| Crystal | Symmetry | System | experiment | Method | Remark | Result |
|---|---|---|---|---|---|---|
| orthorhombic CoTeMoO<sub>6</sub> | P2<sub>1</sub>2<sub>1</sub>2 | - | - | PBEsol+SOC | not the ground state | net magnetic moment μ 0.33 μB per atom |
| ceria (CeO2) | Fm-3m | (111) surface, 12.5 Å film | CeO2 (Fm-3m): mean surface energy = 0.86 J/m² (surface enthalpy, hydrated surface, averaged over facets, calorimetry on nanoparticles) | GGA-PBEsol | - | γ<sub>surf</sub> 0.81 J/m2 |
| In4Si | P-1 | - | - | GGA-PBEsol | - | density 6.722 g/cm^3; mean nearest-neighbor separation 2.837 Å; cell length a 5.735 Å; b-axis length 5.763 Å; unit cell dimension c 8.371 Å; mean bond length at the Si site for 12-fold coordination 3.315 Å |
| LaFeSi3 | I4mm | - | - | r2SCAN+rVV10 | - | V/N 16.8 Å³/atom |